When beta-K2SO4-type rubidium tetrabromozincate is calculated with r2SCAN+rVV10, the formation energy is -1.6 eV per atom.

When Ni4IrZn5 (P4/mmm, #123) is calculated with r²SCAN, the formation energy is -0.2 eV per atom.

We ran r2SCAN+rVV10 on Cs2US3 (C2/m, #12) and found that its formation energy is -1.7 eV per atom.

When CuAlTeSe (Cc, #9) is calculated with r²SCAN, the formation energy is -0.6 eV per atom.